Task: estimate the rev-vdW-DF2 result for the AlHF adsorbate on the Al/Rh-terminated RhAl(110) facet (remark: a bond is so stretched that an adsorbate may be little more than its pieces).
Answer: shortest bond from adsorbate Al to surface Rh 2.38 Å, shortest bond from adsorbate Al to surface Al 2.92 Å, shortest bond from adsorbate H to surface Rh 1.64 Å and Al-F bond length within the adsorbate 1.66 Å

Task: estimate the rev-vdW-DF2 result for Al(acac)(CH3)2 adsorbed on Rh(211) (acac: acetylacetonate) (remark: some starts fell apart, so it may be short-lived).
Answer: shortest bond from adsorbate Al to surface Rh 2.47 Å, shortest bond from adsorbate C to surface Rh 2.17 Å, shortest bond from adsorbate H to surface Rh 1.98 Å, shortest bond from adsorbate O to surface Rh 2.01 Å, longest Al-C bond length within the adsorbate 2.30 Å and longest C-C bond length within the adsorbate 1.51 Å